DFT results

When GaHg2CuTe4 (space group P-42m) is calculated with r2SCAN+rVV10, the bulk elastic modulus is 49 GPa.
We ran r2SCAN+rVV10 on In2CuLiTe4 (space group I-42m) and found that its bulk elastic modulus is 39 GPa.
We ran r2SCAN on NbZr3Sc4N8 (space group I4/mmm) and found that its bulk elastic modulus is 248 GPa.
We ran r2SCAN on Au5Gd3O12 (space group P-1) and found that its bulk elastic modulus is 125 GPa.
We ran r2SCAN on NbHf5Ba5KO18 (space group Pmmm) and found that its atomic volume is 14.3 A^3/atom.
When LiBiSe2 (space group P41212) (carriers: electrons) is calculated with HSE06, the me* (HSE06, lightest direction) is 0.11 m₀, the me* (HSE06, heaviest direction) is 1.47 m₀, the density of states effective mass for electrons mde with the HSE06 hybrid functional is 0.86 m₀, the assured electron DOS mass mde calculated with the HSE06 hybrid functional is 0.86 m₀, the electron Fermi-surface complexity factor calculated with the HSE06 hybrid functional is 12.1 and the assured Nv*K* for electrons (HSE06) is 12.1.
We ran r2SCAN+U, averaged at 300 K on CoSr2SbO6 (space group P-1) and found that its ⟨mh*⟩ is 1.48 m₀.
We ran r2SCAN on a (11-23)-oriented AgSe surface (space group R-3m) and found that its γ_surf is 0.18 J/m2.
When ordered Sn0.5Ge0.5Te (space group Pmc21) is calculated with r2SCAN, the mass density is 5.84 g/cm^3, the E_hull (compound itself excluded from the hull) is 45 meV atom⁻¹ and the crystal binding energy relative to isolated atoms is 3.04 eV atom⁻¹.
We ran r2SCAN+rVV10 on PbNb6Te (space group P4/nmm) and found that its atomic volume is 20.9 A^3/atom.
We ran r2SCAN+rVV10 on ScNdTe6 (space group C2/m) and found that its ratio of the two largest principal plasma energies (smaller/larger) is 0.98, its total solar absorptance of a smooth, flat surface is 42 %, its visible light transmission (VLT) at 10 nm film thickness is 45 %, its Q_LSP (−ε′/ε″) at 1064 nm is 2.41, its optical reflectance for 1064 nm light is 70 % and its absolute reflectance anisotropy between polarizations at 1064 nm is 64 points.
When AlMg2SiB4 (space group P-6m2) is calculated with r2SCAN, the magnetic moment per atom is 0.00 μB/atom.
When AuNb3 (space group Pm-3m) is calculated with r2SCAN, the mass density is 11.17 g/cm^3, the E_hull (compound itself excluded from the hull) is 105 meV atom⁻¹, the crystal binding energy relative to isolated atoms is 5.71 eV atom⁻¹ and the DOS at EF is 1.31 per eV per atom.
We ran HSE06 on Rb2Te2 (space group P-62m) and found that its computed Eg^dir is 1.75 eV and its computed energy gap including spin-orbit interaction is 0.95 eV.
We ran r2SCAN on GdMnNi2Cu2 (space group Cmmm) and found that its bulk elastic modulus is 125 GPa.
When ZnIn22SnO32 (space group R3m) is calculated with r2SCAN+rVV10 (remark: with spin-orbit coupling), the E_hull (compound itself excluded from the hull) is 131 meV atom⁻¹.